At the SevenNet-0+D3(BJ) (machine-learned potential) level, Br_i (q = 0) in vanadium(II) bromide (VBr2) [P-3m1] (27-atom host supercell, V-rich regime) (remark: not the ground state) shows a defect formation energy of 2.45 eV.
According to DFT (LDA), a neutral Sn vacancy (site 5 of 5) in Sn5Ge2Si9 [P1] (32-atom cell, from the pure elements) (remark: doubtful: it includes the strain energy of another functional's geometry) has a defect formation energy of 1.28 eV.